## C7H7ClCuN (P21/c, No. 14)
r²SCAN+rVV10 results
average atomic basin volume of nitrogen from Bader analysis: 13.7 Å3
average atomic basin volume of hydrogen from Bader analysis: 6.6 Å3
average atomic basin volume of copper from Bader analysis: 12.9 Å3
average atomic basin volume of carbon from Bader analysis: 10.5 Å3
average atomic basin volume of chlorine from Bader analysis: 30.6 Å3

## La2Ir3ZnP4 (P-4m2, No. 115)
DFT-r2SCAN results
mean Bader charge on lanthanum atoms: 1.59 e
mean Bader charge on iridium atoms: -0.68 e
mean Bader charge on zinc atoms: 0.53 e
mean Bader charge on phosphorus atoms: -0.42 e

## FrKSnS3 (C2/m, No. 12)
r²SCAN+rVV10 results
main component V_zz of the EFG tensor at Fr: 11.3 ×10²¹ V/m²
Fr-site field-gradient asymmetry parameter: 0.06
main component V_zz of the EFG tensor at K: -0.80 ×10²¹ V/m²
K-site field-gradient asymmetry parameter: 0.75
magnitude of the K quadrupole coupling constant: 1.16 MHz
highest K NQR frequency: 0.634 MHz

## Cu8Au4Ga (Pmm2)
DFT-r2SCAN results
intraband plasma frequency: 5.60 eV
RMS Fermi velocity: 8.20 ×10⁵ m/s
λ × ρ_0: 14.1 ×10⁻¹⁶ Ω m²
minimum plasma energy ħω_p: 4.99 eV
highest plasma frequency ω_p in any direction: 6.21 eV
ρ × λ (best axis): 11.7 ×10⁻¹⁶ Ω m²